crystal  system  method  remark  result
amorphous ternary oxide containing gallium and zinc in a mole ratio of 5 to 1  Ga atom (bonded to 4 O; 3.87 Å from the defect) at an O vacancy holding one H (charge +1; as H on metal; the missing O was bonded to 3 Ga; nearest metals Ga at 1.7 Å, Ga at 1.8 Å, Ga at 2.2 Å, Ga at 3.5 Å and Ga at 3.5 Å)  LAK on r2SCAN geometries  such values missed their lab check; a learned potential made the glass  ⁷¹Ga NMR quadrupolar coupling parameter C_Q 23.7 MHz
gaseous BH2(iPr)  name: isopropylborane  ωB97M-V//ωB97X-D3(BJ)  -  C 2p weight in the hole orbital created by vertical ionization 48 %; H 1s weight in the hole orbital created by vertical ionization 30 %; B 2p weight in the hole orbital created by vertical ionization 17 %; root-mean-square orbital radius r_rms of the electron removed by vertical ionization 1.7 angstrom
amorphous oxide with a metal composition of In:Ga:Zn = 1:1:2  Zn atom (with a share of the trapped electrons; neighbours O at 1.95, 2.05 and 2.16 Å; nearest metal Ga at 2.39 Å; 3.61 Å from the defect) at an O vacancy holding one H (charge -1; as H on metal; the missing O was bonded to 1 Ga and 2 Zn; nearest metals Zn at 1.6 Å, Zn at 1.9 Å, Ga at 2.0 Å, Zn at 2.9 Å and Ga at 3.3 Å)  r²SCAN  not checked against measurements; a learned potential made the glass; it may ionize in a larger cell; metals trap two of the electrons, and in HSE06 such forms are almost never as stable as charge +1; without the cell's charged background, about 0.2 eV higher per unit of positive charge; with the core hole its sign may differ  Zn 1s binding energy shift in the initial-state approximation, relative to the Zn mean in the pristine film 0.69 eV; initial-state ΔBE(Zn 1s) vs. the same atom without the defect 0.46 eV
I⁻ production by DEA to gas-phase BF2I with BF2 as the neutral fragment  -  ωB97M-V//ωB97X-D3(BJ)  not checked against measurements  0 K thermochemical limit for the reaction 0.60 eV